DFT results

Q: What does rev-vdW-DF2 give for solid Zn2(C7H12NS2)4 (C7H12NS2 has SMILES CC1CCN(C(=S)[S-])CC1) (molecular crystal, space group P-1, 1 formula unit per primitive cell)?
A: The density is 1.505 g/cm3.

Task: estimate the ωB97M-V//r2SCAN+rVV10 result for the reaction Mo(cht)(CO)3 → Mo(cht)(CO)2* + CO (Mo(cht)(CO)3 = tricarbonyl(cycloheptatriene)molybdenum) on amorphous Si3N4, surface groups: 4.3 NH2/nm² + 4.3 NH/nm² (1.16 nm² of surface per supercell) (remark: r2SCAN+rVV10 missed its lab check on barriers; its edge-sharing tetrahedra may be unusually reactive; one patch of a glass that a learned potential made; the slab has a lower form).
Answer: ETS − EIS, with the adsorbed state as initial state (IS) 1.51 eV and apparent barrier (transition state vs. separated reactants) 0.54 eV

Q: What does scalar-relativistic ωB97M-V give for the ruthenium–tin neutral-atom pair in isolation (lowest state found, head-on (180° c.m. scattering), c.m. energies) (remark: not checked against measurements)?
A: The apsis of the collision at 1 eV is 1.941 Å, the apsis of the collision at 3 eV is 1.861 Å, the apsis of the collision at 10 eV is 1.696 Å, the apsis of the collision at 30 eV is 1.482 Å, the apsis of the collision at 100 eV is 1.210 Å and the apsis of the collision at 300 eV is 0.952 Å.

Task: estimate the RPA+rSE@PBEsol//r2SCAN+rVV10 result for HF adsorbed on amorphous InGaZnO4 with 6.9 OH per nm² (coverage 0.86 per nm², intact) (remark: not checked against measurements; one small patch, and a learned potential made the glass; the surface is metastable, as it has a lower form; at best metastable, as a reacted form is lower in r2SCAN+rVV10; a bond of the surface opens).
Answer: electronic adsorption energy ΔE_ads, exothermic negative -0.82 eV

Task: estimate the a collision-limit estimate on PBE0-D3(BJ) result for the gas-phase reaction MgCpBr → MgCp + Br (remark: not checked against measurements).
Answer: log10 of an upper bound on the high-pressure rate constant in s⁻¹ at 200 °C -28.3, log10 of an upper bound on the high-pressure rate constant in s⁻¹ at 300 °C -20.5 and log10 of an upper bound on the high-pressure rate constant in s⁻¹ at 400 °C -15.0

Task: estimate the HSE06 result for V_O defect in the interface region of a-Al2O3 on a-InGa3Zn2O8 (5.1 Å into the amorphous Al2O3 from interface 2, total charge 0, reaction: the O vacancy + H2 → 2 H on its cations) (remark: one path at one site in one model; not checked against measurements).
Answer: ETS − EFS 1.82 eV

Task: estimate the LDA result for wurtzite GaN with Ca on 12.5% of the cation sites and Si on 12.5% of the cation sites (stress-free, one quasi-random Ga36Ca6Si6N48 cell) (remark: the same calculation in r2SCAN+rVV10 missed its lab check).
Answer: εxx^∞ (x ⊥ c) 5.70 and optical dielectric constant along the c-axis 5.79

Task: estimate the PBEsol ΔSCF on r2SCAN+rVV10 geometries result for a C atom (in C2HF3O2; bonded to 3 F and C) of reacted CF3COOH (inserted into a surface Si-Si bond) on Cl-terminated Si(100)-(2×1) (one Cl per dimer atom) (adsorption density 0.85 nm⁻²) (remark: other products may be lower; less sure, as electrons probably drifted into a level that the hole pulls down).
Answer: C 1s binding energy (referenced to the vacuum level of the adsorbate-free surface, calibrated to one measured line) 297.16 eV

Task: estimate the rev-vdW-DF2//r2SCAN+rVV10 result for trichloro(cyclopentadienyl)hafnium adsorbed on OH-terminated amorphous SiO2 (4.1 OH nm⁻²) (1.45 nm² of surface per supercell) (remark: not checked against measurements; one patch of a glass that a learned potential made; the slab has a lower form).
Answer: adsorption energy for molecular (undissociated) adsorption, negative if favourable -0.85 eV

Q: What does r2SCAN + T-matrix and Boltzmann transport give for Mn_Ga in alpha-GaN (charge state -1, 5 unpaired electrons, free-carrier scattering neglected, defect concentration 1 × 10²⁰ cm⁻³, directionally averaged) (remark: this method missed its lab check on dopants that give free carriers; the defect's scattering is probably a little low; leaves out scattering by the defect's spin or reorientation)?
A: The phonon heat conductivity at a temperature of 200 K is 262 W m⁻¹ K⁻¹, the phonon heat conductivity at a temperature of 400 K is 128 W m⁻¹ K⁻¹ and the phonon heat conductivity at a temperature of 600 K is 86.3 W m⁻¹ K⁻¹.

Q: What does PBEsol give for the Al vacancy on Al-terminated L10 TiAl(001) (most stable bulk-truncated termination) (remark: not checked against measurements)?
A: The effective formation energy E_f,eff at T = 300 °C, referenced to the stoichiometric bulk is 0.77 eV.

Task: estimate the RPBE result for V_O defect in the interface region of a-Al2O3 on a-In3GaZn2O8 (1.4 Å into the amorphous Al2O3 from interface 2, total charge 0, reaction: the O vacancy + H2 → 2 H on its cations) (remark: one path at one site in one model; the reactants have a lower arrangement; not checked against measurements).
Answer: activation energy of the forward reaction 0.76 eV and EFS − EIS -1.28 eV

Task: estimate the r2SCAN ΔSCF result for an O atom (of a hydroxyl; neighbours Zn at 1.98 Å (which has 4 O), In at 2.28 Å (5 O); H at 0.987 Å; 0.99 Å from the defect) at interstitial H (charge +1; as a hydroxyl; nearest metals Zn at 2.3 Å, In at 2.7 Å, Zn at 2.7 Å, Zn at 2.8 Å and In at 2.8 Å) in non-crystalline In-Zn oxide of metal composition In:Zn = 1:3 (remark: a learned potential made the glass; without the cell's charged background, about 0.2 eV higher per unit of positive charge).
Answer: ΔEB(O 1s) with respect to the pristine-film O average 1.15 eV

Q: What does B2GP-PLYP-D3(BJ)//ωB97X-D3(BJ) give for gaseous PdF4 (name: palladium tetrafluoride) (remark: not checked against measurements)?
A: The EA (vertical) is 5.55 eV, the adiabatic electron affinity Eea is 6.03 eV and the VDE of the anion is 6.04 eV.

Task: estimate the PBE0-D3(BJ) on r2SCAN+rVV10 geometries result for the reaction Hf-O + H2 → Hf-H + H-O of one molecule with one Hf-O bond in amorphous HfSiO4 (at one 2.1 Å bond picked for a low transition state, with the attacked Hf bonded to 5 O, and the leaving O to 3 Hf at angles of 97° and 108° to the bond) (remark: barely checked against measurements; a learned potential made the glass; probably about 0.2 eV too low, to judge by coupled cluster on molecules; the search is unsure in glasses with a metal; the attacked bond doesn't fully break).
Answer: energy of the activated complex relative to the free gas and the bare glass 0.91 eV and Ea (from the molecule's lowest state next to the bond) 0.98 eV

Task: estimate the transition-state theory with Eckart tunneling on ωB97M-V//ωB97X-D3(BJ) result for the gas-phase reaction HF + Si(OH)(OSiH3)3 → H2O + SiF(OSiH3)3 (second reactant: a molecular model of a lone silanol; surface modeled: silica) (remark: not checked against measurements).
Answer: log10 rate constant (cm3 molecule-1 s-1, 100 °C, high-P limit) -23.9, log10 rate constant (cm3 molecule-1 s-1, 200 °C, high-P limit) -21.9, log10 rate constant (cm3 molecule-1 s-1, 300 °C, high-P limit) -20.6 and log10 rate constant (cm3 molecule-1 s-1, 400 °C, high-P limit) -19.6